According to HSE06 (relaxed in HSE06) + transition-state theory with r²SCAN prefactors, H interstitial in amorphous SnO2 (mean of the samples) (remark: a learned potential made the glass; the activation energy is too high, to judge by measurements on In-Ga-Zn oxides) has a log₁₀(D / cm² s⁻¹) at 100 °C for EF = E_CBM, including trapping at q = -1 of -18.7, a log₁₀(D / cm² s⁻¹) at 200 °C for EF = E_CBM, including trapping at q = -1 of -15.1, a log₁₀(D / cm² s⁻¹) at 300 °C for EF = E_CBM, including trapping at q = -1 of -12.7 and a log₁₀(D / cm² s⁻¹) at 400 °C for EF = E_CBM, including trapping at q = -1 of -11.1. At the HSE06 (relaxed in HSE06) + transition-state theory with r²SCAN prefactors level, V_O in a-In-Ga-Zn-O (In:Ga:Zn = 2:1:3) (realization no. 2 of the 162-atom cell) (remark: a learned potential made the glass; not checked against measurements; the highest saddle's energy is only estimated; corrected for the glass's own relaxation) shows a log₁₀ Dq (cm² s⁻¹), q = +2, at 100 °C of -12.4.